1. WNi3Ga2 in P4/mmm, no. 123: r2SCAN meta-GGA formation energy from the elements -0.21 eV per atom
2. Al3PBiSb in P3m1, no. 156: N12 formation energy from the elements 0.02 eV per atom
3. Sr3GeN3 in R-3: PET-MAD-S 1.6 (machine-learned potential) formation energy from the elements -0.84 eV per atom
4. Zr2In in I4/mmm: SG4 formation energy from the elements -0.27 eV per atom